DFT results

[HSE06] chalcopyrite AgAlS2 (space group I-42d): magnetization M = 0.00 μB per atom
[r2SCAN] cubic V₃Zn (space group Pm-3n): theoretical electronic band gap = 0.00 eV
[r2SCAN] monoclinic LiSmMo₂O₈ (lithium samarium molybdate) (space group P2/c): calculated density = 5.32 g cm⁻³, energy relative to competing phases = 25 meV per atom
[r2SCAN] tetragonal TiNb₄Mo₃ (space group P4/mmm): magnetization M = 0.00 μB per atom
[r2SCAN+rVV10] tetragonal BeSnP₂ (space group I-42d): r2SCAN Boltzmann-transport lattice thermal conductivity κl along the best-conducting direction at 300 K = 36.43 W/mK
[PBE0] La2Si3O9 (space group P63/m): volume per atom = 14.8 Å³/atom
[r2SCAN] rhombohedral MoB₃ (molybdenum triboride) (space group R-3m): heat of formation = -0.34 eV per atom
[r2SCAN+rVV10] monoclinic TlIn₅S₈ (space group Cm): modulus of rigidity = 19 GPa, elastic modulus (E) = 50 GPa
[at 0 K, r2SCAN] orthorhombic AgHg₂BS₄ (space group Pmn2₁): maximum clamped Pockels coefficient r^S = 10.45 pm/V, best-direction ratio of clamped n³r to the dielectric constant along the field = 12.87 pm/V, largest n³r at constant strain = 246.4 pm/V
[Boltzmann equation in r2SCAN+rVV10, with Cu's mass set to 250] monoclinic Ba₂Cu₂ThS₅ (space group C2/m), temperature: 300, mass of: Cu, mass: 250.0: Tr(κph)/3 at T = 300 K from the phonon Boltzmann equation at the r2SCAN level, with one atomic species assigned a different mass = 1.35 W/mK, largest eigenvalue of κ_lat (r2SCAN, phonon BTE, T = 300 K, one element's mass altered) = 1.76 W/mK, r2SCAN BTE phonon thermal conductivity κph in the direction of poorest heat conduction at 300 K, with one element assigned a different mass = 1.02 W/mK, lattice thermal conductivity anisotropy κ_max/κ_min at 300 K with one element's mass changed (BTE, r2SCAN) = 1.72, mean phonon thermal conductivity of the isotopically pure crystal at 300 K from the Boltzmann transport equation in r2SCAN, with the mass of one element altered = 1.36 W/mK, r²SCAN BTE mode-averaged phonon linewidth normalized by frequency at 300 K with mass substitution on one element = 4.16 %
[r2SCAN, from the Fermi surface] trigonal Cu₂Ga₃ (space group P-3m1): mean plasma frequency = 7.82 eV
[r2SCAN, quasi-harmonic to first order] Al2Si2O7 (space group C2/c): r2SCAN-calculated average linear thermal expansivity at T = 300 K = 2.1 ×10⁻⁶ K⁻¹, mean linear CTE (300–1000 K, r2SCAN) = 3.7 ×10⁻⁶ K⁻¹, thermodynamic Gruneisen parameter γth at T = 300 K from the r2SCAN meta-GGA = 0.37, r2SCAN thermal pressure coefficient at 300 K = 0.87 MPa/K
[Ziman's formula (on r2SCAN's electron-phonon coupling, with PBEsol's spin-orbit correction)] orthorhombic Sc₄TaN₅ (space group Immm): relative increase in electron-phonon resistivity with temperature at 300 K in r²SCAN (spin-orbit correction included, if any) = 0.392 % per K
[vdW-DF-cx] hexagonal MoSn₂ (space group P6₂22): theoretical electronic band gap = 0.00 eV
[r2SCAN] tetragonal Gd₂AsO₅ (space group P4/n): calculated density = 7.60 g cm⁻³, energy relative to competing phases = 41 meV per atom, cohesive energy per atom = 6.04 eV per atom
[r2SCAN] (001)-oriented monoclinic Li₃Zn₃ScTi₅O₁₆ surface (space group P2₁): surface energy = 1.03 J/m^2
[HSE06] orthorhombic indium vanadate: magnetization M = 0.00 μB per atom
[r2SCAN+rVV10] cubic ordered InSb₀.₇₅As₀.₂₅ (space group P-43m): phonon mean free path at 50% cumulative lattice thermal conductivity at 300 K (BTE, r2SCAN) = 231.7 nm, four-phonon contribution to the total scattering rate of heat-carrying phonons at 300 K (BTE, r2SCAN) = 22.0 %
[r2SCAN0] Sr2SiO4 (space group Cmc21): theoretical electronic band gap = 6.17 eV
[r2SCAN] double perovskite Ba₂MnMoO₆: modulus of rigidity = 67 GPa, elastic modulus (E) = 173 GPa
[r2SCAN+rVV10] (001)-oriented orthorhombic InSbSe surface (space group Pnma): ionization potential = 5.33 eV
[r2SCAN] (0001)-oriented trigonal Mn₂Fe₃Al₄ surface (space group P-3m1): surface energy = 1.86 J/m^2
[r2SCANh] Sc2MoO6 (space group P321): total (electronic + ionic) dielectric constant = 40.1
[HSE06] tetragonal Pb₉TiO₁₁ (space group P4): theoretical electronic band gap = 2.41 eV
[r2SCAN] orthorhombic CdSnAsP (space group I2₁2₁2₁): heat of formation = -0.19 eV per atom
[r2SCAN] Heusler Pd2ZrAl (space group Fm-3m), (110) surface: surface energy = 1.50 J/m^2
[r2SCAN, Reuss's bound at 300 K] triclinic Sr₄SnN₄ (space group P-1): r2SCAN Reuss-averaged bulk modulus at 300 K = 70.8 GPa
[r2SCAN] Sc3FeAl3Ge2 (space group P-62m): maximum local magnetic moment = 1.56 μ_B, magnetization = 0.00 T, spin polarization ratio at the Fermi energy (absolute value) = 0.00 %, energy of the lowest non-ferromagnetic order relative to the ferromagnetic state = -52 meV per magnetic atom
[r2SCAN] hexagonal ZnZr₄N₃ (space group P6₃/mmc): root mean square Fermi velocity = 3.55 10⁵ m/s, ωp (E ∥ a) = 3.36 eV, b-axis plasma frequency = 3.36 eV, plasma frequency ωp along c = 2.84 eV
[r2SCAN+rVV10] orthorhombic Na₃Ag₄Sb₄ (space group Immm): heat of formation = -0.21 eV per atom
[Boltzmann equation in r2SCAN+rVV10] tetragonal ordered Ag₂Te₀.₅Se₂.₅ (space group I4/m): mean fractional phonon linewidth at T = 300 K from r²SCAN Boltzmann transport calculations = 13.18 %
[r2SCAN] MgMnTe2 (space group P-4m2): heat of formation = -0.82 eV per atom